First-principles data

| formula | space group | system | method | theoretical bandgap [eV] |
|---|---|---|---|---|
| orthorhombic TiGeO4 | No. 65 | -0.5% equibiaxial strain in (010) | DFT-r2SCAN | 1.74 |
| tetragonal ScLaMgO4 | No. 107 | external pressure of 4 GPa | GW (G0W0@PBE) | 4.28 |
| Mo8N5 | P-4m2 | - | DFT-PBEsol | 0.00 |
| cubic Ca3PCl3 | - | - | DFT-PBE | 1.85 |
| Cs2LiSbI6 | Fm-3m | -0.75% biaxial strain in the (001) plane | HSE06@PBE | 2.21 |
| monoclinic InScSi2O7 | No. 5 | +2% equibiaxial strain in (010) | PBE0 | 6.14 |
| cubic YNaCs2Cl6 | No. 225 | in the Cs2NaLaCl6 lattice | DFT-PBEsol | 5.07 |
| tetragonal Ge5Sn | No. 119 | +1.5% uniaxial strain parallel to [001] | DFT-PBE | 0.00 |